Simulation summary

HSE06 on r2SCAN geometries gives interstitial Li at the core of the basal 90° Shockley partial dislocation with Si core atoms in silicon carbide (SiC) (P63mc) (4H polytype, Burgers vector 1/3⟨1-100⟩, line along ⟨11-20⟩, glide plane (0001), core structure: glide set, with the double-period reconstruction, one defect per 12.3 Å of line) (remark: not checked against measurements) a most stable charge state (at the core, Fermi level at mid-gap) of 1 e and a most stable charge state (in the bulk, Fermi level at mid-gap) of 1 e.